Si(110), with one H on each top Si atom, etch step (*Si)(*SiH)2SiF + HCl(g) → (*Si)(*SiH)SiClF + *SiH2 (HCl breaking the Si-Si chain bond), 1.25 nm² cell by transition-state theory on RPBE//r2SCAN+rVV10 (remark: r2SCAN+rVV10 missed its lab check on barriers) -> log10 of the rate of crossing the barrier in s⁻¹ (from the gas at 1 Torr, per free site, 25 °C) -28.1, log10 of the rate of crossing the barrier in s⁻¹ (from the gas at 1 Torr, per free site, 250 °C) -14.8, log10 of the rate of crossing the barrier in s⁻¹ (from the gas at 1 Torr, per free site, 600 °C) -7.5
OH-terminated a-SiO₂, 4.1 OH/nm², etch step (*O)2Si(OH)2 + HF(g) → (*O)SiF(OH)2 + *OH (HF breaking the Si-O back bond), starting geometry around one Si atom: Si-O bonds of 1.60, 1.63, 1.64 and 1.64 Å, in a cell of 1.45 nm² by transition-state theory on r2SCAN+rVV10 (remark: this method missed its lab check on barriers; one patch of a glass that a learned potential made; one site of one small amorphous model; the surface is metastable, as it has a lower form) -> log10 of the rate of crossing the barrier in s⁻¹ (from the gas at 1 Torr, per free site, 250 °C) -1.0, log10 of the rate of crossing the barrier in s⁻¹ (from the gas at 1 Torr, per free site, 600 °C) 0.5, log10 of the rate constant of crossing the barrier in s⁻¹ (from the adsorbed state, 25 °C) -4.8, log10 of the rate constant of crossing the barrier in s⁻¹ (from the adsorbed state, 250 °C) 2.5, log10 of the rate constant of crossing the barrier in s⁻¹ (from the adsorbed state, 600 °C) 6.4